Simulation summary

formula; space group; case; functional; remark; maximum spin magnetic moment on a single atom [Bohr magnetons]
BaSr2Fe2Si4O14; C2; -; DFT-HSE06; -; 4.243
CaPS₃; -; C incorporated on the P sublattice in a sheet, substitution level 1/6; DFT-PBEsol; doubtful: the cell's symmetry or starting geometry may have kept it from a lower structure; 0.155